Computed values

Formula & Symmetry & System & Method & Remark & Result \\
\hline
Zr-Ir-Zn compound Zr2IrZn & P21/m, No. 11 & - & OFR2 & doubtful: it includes the strain energy of another functional's geometry & formation energy per atom -0.7 eV atom⁻¹ \\
Ti2IrO5 (titanium iridium oxide) & C2/m, No. 12 & (100)-oriented surface, 9.6-Å-thick slab & MACE-MPA-0 (machine-learned potential) & - & E_surf 0.4 J/m2 \\